Computed values

r2SCAN run on Hf2Ag3B3 (space group Cmcm) finished: density ρ = 11.01 g/cm^3, energy above the convex hull of competing phases = 22 meV/atom, electronic density of states at the Fermi level N(EF) = 0.19 per eV per atom
r2SCAN run on Sc2B3N5 (space group P21), no spin finished: density ρ = 3.00 g/cm^3, cohesive energy (E_coh) = 6.62 eV per atom
r²SCAN+rVV10 run on Zn2O(CN2) (space group P4/nmm) finished: density ρ = 4.82 g/cm^3, energy above the convex hull of competing phases = 259 meV/atom, cohesive energy (E_coh) = 4.33 eV per atom
r²SCAN+rVV10 run on Ga2Ge3Bi5 (space group Pm) finished: density ρ = 8.09 g/cm^3, energy above the convex hull of competing phases = 52 meV/atom, electronic density of states at the Fermi level N(EF) = 0.20 per eV per atom
r2SCAN run on Ti3NbGe2 (space group P-62m) finished: density ρ = 6.47 g/cm^3, energy above the convex hull of competing phases = -4 meV/atom, cohesive energy (E_coh) = 5.37 eV per atom, electronic density of states at the Fermi level N(EF) = 0.34 per eV per atom
r2SCAN run on Hf3N4 (space group Pnma) finished: density ρ = 11.83 g/cm^3, cohesive energy (E_coh) = 7.31 eV per atom [expt.: Hf3N4 (cubic (c-Hf3N4), I-43d): density = 13.06 g/cm³]
r2SCAN run on BeB2O4 (space group Pna21) finished: density ρ = 3.20 g/cm^3, energy above the convex hull of competing phases = 38 meV/atom, cohesive energy (E_coh) = 6.60 eV per atom
r²SCAN+rVV10 run on Fr2CsSb (space group Fm-3m) finished: density ρ = 5.93 g/cm^3, energy above the convex hull of competing phases = 4 meV/atom
r2SCAN run on Ca2Ge2O6(O2) (space group P1) finished: density ρ = 3.60 g/cm^3, cohesive energy (E_coh) = 4.93 eV per atom
r²SCAN+U+rVV10 run on CuGeO3 (space group Pnma) finished: density ρ = 5.85 g/cm^3, energy above the convex hull of competing phases = 131 meV/atom [expt.: CuGeO3 (Pmma): density = 5.1 g/cm³ (300 K)]
r2SCAN run on Cs4OI2 (space group I4/mmm) finished: density ρ = 4.01 g/cm^3, energy above the convex hull of competing phases = 26 meV/atom, cohesive energy (E_coh) = 2.67 eV per atom
r2SCAN run on TiMn (space group Pm-3m) finished: density ρ = 6.14 g/cm^3, energy above the convex hull of competing phases = -16 meV/atom, cohesive energy (E_coh) = 4.08 eV per atom, electronic density of states at the Fermi level N(EF) = 0.87 per eV per atom
r2SCAN run on FePd2Sb2 (space group P-6m2) finished: density ρ = 9.22 g/cm^3, energy above the convex hull of competing phases = 202 meV/atom, cohesive energy (E_coh) = 3.73 eV per atom, electronic density of states at the Fermi level N(EF) = 0.53 per eV per atom
r2SCAN run on AgInSe2 (space group R-3m) finished: density ρ = 7.00 g/cm^3, energy above the convex hull of competing phases = 66 meV/atom, cohesive energy (E_coh) = 3.05 eV per atom, electronic density of states at the Fermi level N(EF) = 0.15 per eV per atom [expt.: AgInSe2 (I-42d): cohesive energy = 3.122 eV per atom (heat of atomization); AgInSe2 (chalcopyrite, I-42d): density = 5.81 g/cm³ (X-ray)]
r²SCAN+rVV10 run on In3P2 (space group P-4m2) finished: density ρ = 5.24 g/cm^3, energy above the convex hull of competing phases = 60 meV/atom, cohesive energy (E_coh) = 3.23 eV per atom, electronic density of states at the Fermi level N(EF) = 0.15 per eV per atom
r2SCAN run on MoAl4C3 (space group R3m) finished: density ρ = 4.07 g/cm^3, energy above the convex hull of competing phases = 122 meV/atom, cohesive energy (E_coh) = 5.47 eV per atom, electronic density of states at the Fermi level N(EF) = 0.03 per eV per atom
r²SCAN+rVV10 run on Y2Pt2Te5 (space group C2/m) finished: density ρ = 7.59 g/cm^3, energy above the convex hull of competing phases = 161 meV/atom, cohesive energy (E_coh) = 4.66 eV per atom, electronic density of states at the Fermi level N(EF) = 0.45 per eV per atom
r2SCAN run on V3Zn2N (space group P4132) finished: density ρ = 7.13 g/cm^3, energy above the convex hull of competing phases = -40 meV/atom, cohesive energy (E_coh) = 4.27 eV per atom, electronic density of states at the Fermi level N(EF) = 0.27 per eV per atom
r²SCAN+rVV10 run on Ta2NO7 (space group P-1) finished: density ρ = 6.56 g/cm^3, energy above the convex hull of competing phases = 37 meV/atom, cohesive energy (E_coh) = 6.37 eV per atom
r²SCAN+rVV10 run on SiAs2Se7 (space group P1) finished: density ρ = 4.25 g/cm^3, energy above the convex hull of competing phases = 24 meV/atom, cohesive energy (E_coh) = 3.18 eV per atom
r²SCAN+rVV10 run on AgGaSnO2 (space group C2/m) finished: density ρ = 6.98 g/cm^3, energy above the convex hull of competing phases = 150 meV/atom, cohesive energy (E_coh) = 4.29 eV per atom, electronic density of states at the Fermi level N(EF) = 0.14 per eV per atom
r2SCAN run on K2Na3B3 (space group I4/mmm), no spin finished: density ρ = 1.25 g/cm^3, cohesive energy (E_coh) = 2.93 eV per atom, electronic density of states at the Fermi level N(EF) = 0.269 per eV per atom
r2SCAN run on Zr3Tl2B4 (space group P-3m1) finished: density ρ = 8.97 g/cm^3, energy above the convex hull of competing phases = 86 meV/atom, cohesive energy (E_coh) = 5.78 eV per atom, electronic density of states at the Fermi level N(EF) = 0.42 per eV per atom
r²SCAN+rVV10 run on Li2CdSnTe4 (space group Pmn21) finished: density ρ = 4.81 g/cm^3, energy above the convex hull of competing phases = 4 meV/atom, cohesive energy (E_coh) = 2.88 eV per atom